DFT results

Within DFT (PBEsol), magnesium zinc selenide (MgZn3Se4) in P-43m is found to have an a-axis length of 5.713 Å, a volumetric mass density of 4.776 g cm⁻³ and a ⟨d_NN⟩ of 2.463 Å. Within HISS, magnesium nickel telluride (MgNi2Te3) in P6322 is found to have an electronic DOS in a window of about ±0.4 eV centered on the Fermi energy of 0.387 states/eV per atom.